Formula & Case & Method & Remark & (-1/-2) charge transition level above the VBM of 4H-SiC [eV] & Energy of the 4H-SiC CBM above the -1/-2 transition level [eV] & E(-1/-2) − E$_V$, with E$_V$ of amorphous SiO$_2$ [eV] & E$_C$ − E$_t$ (-1/-2, a-SiO$_2$) [eV] \\
\hline
interstitial C near the interface of SiO2 on 4H-SiC(11-20) & 0.9 Å into the 4H-SiC from interface 1, bonded to 1 C + 2 Si at charge +2, bonded to 1 C + 3 Si at charge -2 & HSE06 & one site in one model; one charge is only metastable; a lower state of another sort isn't counted; not converged with the cell's size; this method missed its lab check & 3.41 & -0.28 & 5.81 & 1.66 \\